Q: What does LDA give for orthorhombic Au5Pt3 [Cmmm] (remark: doubtful: it includes the strain energy of another functional's geometry)?
A: The formation energy is 0.09 eV/atom.

Task: estimate the HSE06 result for orthorhombic Sc2CaO4 [Pnma] (P = 5 GPa).
Answer: computed smallest direct gap 5.211 eV

Q: What does MACE-MPA-0 (machine-learned potential) give for CdZr3O [Cmcm]?
A: The shear modulus (Hill average) is 50.38 GPa, the Young's modulus (Hill average) is 133.2 GPa, the Poisson's ratio (Hill average) is 0.322, the longitudinal speed of sound in a polycrystal is 5.146 km/s, the transverse speed of sound in a polycrystal is 2.636 km/s and the elastic Debye temperature is 332.9 K.

Task: estimate the rVV10 result for triclinic VS3 [P-1].
Answer: largest spin moment on one atom 0.921 μB

Q: What does BEEF-vdW give for orthorhombic In6CoMn5 [Immm]?
A: The computed band gap is 0.00 eV.

Q: What does HSE12s give for orthorhombic Au3Cu2Sb [Cmmm]?
A: The bulk modulus is 112 GPa.

Task: estimate the PBEsol result for CdInAsTe [R3m].
Answer: density 5.738 g/cm³, mean distance to the nearest neighbour 2.668 Å, lattice constant a 4.417 Å, lattice constant c 22.08 Å and mean distance from the As site to its 4 nearest neighbours 2.650 Å

Q: What does r2SCAN+D3(BJ)-ATM give for orthorhombic C2H6ISb [Pbca]?
A: The volume is 14.8 Å³/atom.

Task: estimate the r²SCAN result for cubic Zn3BeSe4 [P-43m] (-1.5% axial strain in the [001] direction).
Answer: volume 21.2 Å³/atom

Q: What does r²SCAN give for TlCoF3 [P4/mmm]?
A: The formation energy is -2.07 eV/atom.

Q: What does r²SCAN give for tetragonal Ga3Cu3Ag [I4mm]?
A: The density of states within about 0.2 eV of the Fermi level is 0.267 states/eV per atom.

Task: estimate the rVV10 result for tetragonal Al6MoNb [P4/mmm] (-1.5% axial strain in the [001] direction).
Answer: volume 15.5 Å³/atom